Computed values

[LAK on r²SCAN geometries] amorphous 2:1:3 indium-gallium-zinc oxide, O atom (bonded to 4 Zn; 2.26 Å from the defect) at interstitial H (charge +1; as a hydroxyl; nearest metals Zn at 2.2 Å, Zn at 2.4 Å, Zn at 2.4 Å, Zn at 2.5 Å and Zn at 3.2 Å) (remark: such values missed their lab check; a learned potential made the glass; includes a lasting rearrangement of the glass): quadrupole coupling C_Q of ¹⁷O = 3.00 MHz
[DFT-r2SCAN] amorphous 1:3:6 indium-gallium-zinc oxide, O atom (neighbours Ga at 1.77 Å (which has 4 O), Ga at 1.91 Å (4 O), Zn at 2.07 Å (4 O); 2.45 Å from the defect) at interstitial H (charge -1; as H on metal; nearest metals Zn at 1.7 Å, Ga at 1.7 Å, Zn at 2.5 Å, Zn at 2.9 Å and Zn at 3.1 Å) (remark: such values missed their lab check; a learned potential made the glass; usually not the lowest form at this charge; the sign means little, as η is near 1): quadrupole coupling C_Q of ¹⁷O = -4.26 MHz, field-gradient asymmetry η = 0.93
[HSE06 on r²SCAN geometries] amorphous 5:1:3 indium-gallium-zinc oxide, O atom (bonded to 2 In, 1 Ga and 1 Zn; 2.46 Å from the defect) at an O vacancy with one H 3.0 Å away (charge -1; as H on metal; the missing O was bonded to 1 Ga and 2 Zn; the metals nearest to the vacant site are Ga at 1.6 Å, Zn at 1.7 Å, Zn at 2.0 Å, Zn at 3.0 Å and Zn at 3.2 Å) (remark: such values missed their lab check; a learned potential made the glass; it may ionize in a larger cell; metals trap two of the electrons, and in HSE06 such forms are almost never as stable as charge +1; the sign means little, as η is near 1): quadrupole coupling C_Q of ¹⁷O = -2.60 MHz
[r²SCAN with semicore states] amorphous indium zinc oxide with an atomic In:Zn ratio of 1:2, O atom (bonded to 2 In and 2 Zn at 2.04 to 2.13 Å), quenched structure 6, no defects (remark: such values missed their lab check; a learned potential made the glass; the sign means little, as η is near 1): quadrupole coupling C_Q of ¹⁷O = -2.03 MHz
[DFT-r2SCAN] amorphous 2:1:1 indium-gallium-zinc oxide, O atom (bonded to 2 In and 2 Zn; 3.86 Å from the defect) at interstitial H (charge +1; as a hydroxyl; nearest metals Zn at 2.5 Å, In at 2.6 Å, Zn at 2.7 Å, Ga at 2.9 Å and Zn at 2.9 Å) (remark: such values missed their lab check; a learned potential made the glass; includes a lasting rearrangement of the glass): quadrupole coupling C_Q of ¹⁷O = 3.19 MHz, field-gradient asymmetry η = 0.77
[LAK on r²SCAN geometries] amorphous In-Ga oxide (In:Ga = 2:1), O atom (bonded to 2 In and 2 Ga; 3.65 Å from the defect) at an O vacancy with one H 2.8 Å away (charge -1; as H on metal; the missing O was bonded to 2 In and 2 Ga; the metals nearest to the vacant site are In at 1.8 Å, Ga at 1.9 Å, In at 2.2 Å, Ga at 2.5 Å and Ga at 3.6 Å) (remark: such values missed their lab check; a learned potential made the glass; metals trap two of the electrons, and in HSE06 such forms are almost never as stable as charge +1; includes a lasting rearrangement of the glass): quadrupole coupling C_Q of ¹⁷O = 3.58 MHz
[DFT-r2SCAN] amorphous Ga-Zn oxide (Ga:Zn = 1:1), O atom (bonded to 2 Ga and 1 Zn; 2.96 Å from the defect) at an O vacancy with one H 2.2 Å away (charge -1; as H on metal; the missing O was bonded to 1 Ga and 3 Zn; the metals nearest to the vacant site are Ga at 1.5 Å, Zn at 1.7 Å, Zn at 1.8 Å, Zn at 2.0 Å and Ga at 3.3 Å) (remark: such values missed their lab check; a learned potential made the glass; metals trap two of the electrons; the sign means little, as η is near 1): quadrupole coupling C_Q of ¹⁷O = 4.86 MHz, field-gradient asymmetry η = 0.92
[r²SCAN with semicore states] amorphous indium zinc oxide with an atomic In:Zn ratio of 2:1, O atom (bonded to 3 In and 1 Zn at 2.04 to 2.35 Å), quenched structure 6, no defects (remark: such values missed their lab check; a learned potential made the glass): quadrupole coupling C_Q of ¹⁷O = 2.06 MHz
[LAK on r²SCAN geometries] amorphous gallium zinc oxide with an atomic Ga:Zn ratio of 2:1, O atom (bonded to 2 Ga and 1 Zn; 3.19 Å from the defect) at interstitial H (charge +1; as a hydroxyl; nearest metals Ga at 2.3 Å, Ga at 2.5 Å, Ga at 2.5 Å, Ga at 2.7 Å and Zn at 2.8 Å) (remark: such values missed their lab check; a learned potential made the glass; includes a lasting rearrangement of the glass): quadrupole coupling C_Q of ¹⁷O = 3.77 MHz
[HSE06 on r²SCAN geometries] amorphous indium gallium oxide with an atomic In:Ga ratio of 1:1, O atom (bonded to 2 In and 2 Ga; 3.05 Å from the defect) at interstitial H (charge -1; as H on metal; nearest metals Ga at 1.8 Å, In at 2.1 Å, In at 2.3 Å, In at 3.0 Å and Ga at 3.3 Å) (remark: such values missed their lab check; a learned potential made the glass; usually not the lowest form at this charge): quadrupole coupling C_Q of ¹⁷O = -2.78 MHz
[LAK on r²SCAN geometries] amorphous 1:4:1 indium-gallium-zinc oxide, O atom (bonded to 3 Ga at 1.84 to 1.91 Å), quenched structure 5, no defects (remark: such values missed their lab check; a learned potential made the glass): quadrupole coupling C_Q of ¹⁷O = 5.75 MHz
[DFT-r2SCAN] Ga2O3 in the amorphous state, O atom (bonded to 3 Ga; 3.76 Å from the defect) at an O vacancy holding one H (charge +1; as H on metal; the missing O was bonded to 3 Ga; nearest metals Ga at 1.8 Å, Ga at 2.2 Å, Ga at 2.3 Å, Ga at 3.1 Å and Ga at 3.6 Å) (remark: such values missed their lab check; a learned potential made the glass): quadrupole coupling C_Q of ¹⁷O = 5.05 MHz, field-gradient asymmetry η = 0.36